At the r2SCAN ΔSCF on r2SCAN+rVV10 geometries level, a surface W atom (bonded to H and 10 W, and to C and Si of the adsorbate; 0.1 Å above the adsorbate-free surface's top heavy atom; one of 2 alike) beside reacted SiMe3Cl (split into C3H9Si (on W) and Cl (on W)) on adsorbate-free W(110) (surface coverage 0.88 nm⁻²) (remark: its lab check passed, but had no case like this; other products may be lower) shows a W 4f7/2 core-level binding energy (CLBE, Fermi-level reference, aligned to one measured peak) of 31.32 eV, a W 4f7/2 BE shift from the substrate signal of -0.07 eV, an initial-state contribution to the W 4f7/2 core-level shift relative to the substrate peak of 0.05 eV and a final-state (screening) contribution to the W 4f7/2 binding energy shift from the substrate line of -0.12 eV.